Simulation summary

* gaseous LiMe, name: methyllithium: ωB97M-V//ωB97X-D3(BJ) (remark: more diffuse functions might bind the anion more) Li 2s contribution to the orbital occupied by the extra electron at the optimized anion geometry 70 %, excess-electron orbital weight outside the occupied free-atom shells (relaxed anion) 26 %, excess-electron orbital RMS radius (optimised anion) 3.9 Å